First-principles data

monolayer GaSe on Co(0001) / r2SCAN+rVV10 / unrelaxed W_sep: 0.803 J m-2 / interlayer spacing at the contact: 2.378 Å / work function Φ of the contact: 5.114 eV / change in vacuum level upon adsorption of the 2D material: -1.068 eV
Pb3O4 (100) with a ScPt3 (110) overlayer / r2SCAN+rVV10 / minimum distance across the interface d_min: 1.94 Å / interface dipole: -1.14 eV
Zr2Ni (110) with a HfGe2 (010) overlayer / r2SCAN+rVV10 / ideal work of separation: 3.87 J m-2 / minimum distance across the interface d_min: 2.72 Å / work function of HfGe2 minus that of Zr2Ni: 1.70 eV
Sb2AsS2 (20-1) with a NiAl (110) overlayer / r2SCAN+rVV10 (remark: this method failed a lab check: work of separation) / ideal work of separation: 0.79 J m-2
MoO3 (100) with a Pd7Se2 (10-1) overlayer / r2SCAN+rVV10 (remark: this method failed a lab check: work of separation) / ideal work of separation: 0.69 J m-2
InSb (110) with an InGaO3 (10-12) overlayer / r2SCAN+rVV10 / ideal work of separation: 0.87 J m-2 / minimum distance across the interface d_min: 2.06 Å / interface dipole: 1.38 eV
P4/mmm FePt(001) on Fd-3m MgAl2O4(110) / r2SCAN+rVV10 with HSE06 band edges (remark: this method failed a lab check: a barrier's change between two metals on one substrate) / n-type barrier height: 2.69 eV / p-type barrier height: 4.58 eV
NdBO3 (011) with a NbIr3 (111) overlayer / r2SCAN+rVV10 (remark: this method failed a lab check: work of separation) / ideal work of separation: 1.32 J m-2
YAlO3 (100) with a Cu (100) overlayer / r2SCAN+rVV10 / minimum distance across the interface d_min: 2.03 Å / interface dipole: 1.00 eV
TaN (10-10) [P-6m2] with a CuAl (001) overlayer / r2SCAN+rVV10 / ideal work of separation: 2.86 J m-2 / minimum distance across the interface d_min: 1.91 Å / work function of CuAl minus that of TaN: -1.37 eV
Co2AlSi2 (11-20) with a ScB2 (0001) overlayer / r2SCAN+rVV10 / ideal work of separation: 4.33 J m-2 / minimum distance across the interface d_min: 2.07 Å / work function of ScB2 minus that of Co2AlSi2: 0.72 eV
MgPd (110) with a Sn (101) overlayer / r2SCAN+rVV10 / ideal work of separation: 1.76 J m-2 / minimum distance across the interface d_min: 2.59 Å / work function of Sn minus that of MgPd: -0.05 eV
Ga in place of Si at the interface of CoSi2(001) on Si(001), with half a plane of Co, 1.69×10¹⁴ per cm² / HSE06 (remark: the contact is strongly strained; an idealized interface; the same calculation in r2SCAN failed its lab check) / E(impurity at interface) − E(impurity in bulk Si): -0.88 eV / segregation energy E_seg from the CoSi2 interior: -0.53 eV / solute partitioning energy from silicon into CoSi2: -0.35 eV
sulfur replacing silicon at the interface between CoSi2(110) and Si(110), 1.59×10¹⁴ atoms/cm² / HSE06 (remark: an idealized interface; the same calculation in r2SCAN failed its lab check) / ΦBn: 0.36 eV / ΦBp: 0.79 eV
Pb (001) in contact with Ta-terminated TaB2 (0001) / r2SCAN+rVV10 / ideal work of separation: 2.51 J m-2 / work of adhesion (capped at twice the metal surface energy): 0.93 J m-2 / contact angle (CA): 0 deg / metal–substrate distance: 2.41 Å
Bi (0001) in contact with Sn-terminated CaSnO3 (010) / r2SCAN+rVV10 (remark: this method failed a lab check: a work of adhesion's change between two substrates) / ideal work of separation: 0.59 J m-2 / work of adhesion (capped at twice the metal surface energy): 0.59 J m-2 / contact angle (CA): 28 deg
Ba2HfS4 (001) with a Ta (100) overlayer / r2SCAN+rVV10 / minimum distance across the interface d_min: 2.45 Å / interface dipole: 1.71 eV
I4/mcm W2B(101) on C2/m In2Si2O7(010) / r2SCAN+rVV10 (remark: this method failed a lab check: work of separation) / ideal work of separation: 2.85 J m-2
Pbca PdS2(001) on I4/mmm Ba4As2O(001) / r2SCAN+rVV10 / ideal work of separation: 0.67 J m-2 / minimum distance across the interface d_min: 3.06 Å / interface dipole: 1.60 eV
Si (110)/ErSi interface, with segregated As / r2SCAN with HSE06 band edges (remark: this method failed its lab check; 4f levels left out) / n-type barrier height: 0.42 eV / p-type barrier height: 0.70 eV
SrS2 (112) on a CuAlTe2 (110) substrate / r2SCAN+rVV10 with HSE06 band edges / valence band lineup (SrS2 measured from CuAlTe2): -0.77 eV / conduction band lineup (SrS2 measured from CuAlTe2): -0.51 eV
AgAlTe2 (110) on an InAs (110) substrate, lattice match 2 / r2SCAN+rVV10 with HSE06 band edges (remark: this method missed its lab check) / valence band lineup (AgAlTe2 measured from InAs): -0.24 eV / conduction band lineup (AgAlTe2 measured from InAs): 1.43 eV
InAs (110) on a CsPbF3 (110) substrate / r2SCAN+rVV10 with HSE06 band edges / valence band lineup (InAs measured from CsPbF3): 1.15 eV
AgGaTe2 (110) on an AgAlTe2 (110) substrate, lattice match 4 / r2SCAN+rVV10 (remark: this method missed its lab check) / valence band lineup (AgGaTe2 measured from AgAlTe2): 0.19 eV / conduction band lineup (AgGaTe2 measured from AgAlTe2): -0.78 eV